UOs2 in P63/mmc, (10-10) surface, 4.7 Å film / GGA-PBEsol / density of states within about 0.2 eV of the Fermi level 2.631 states/eV per atom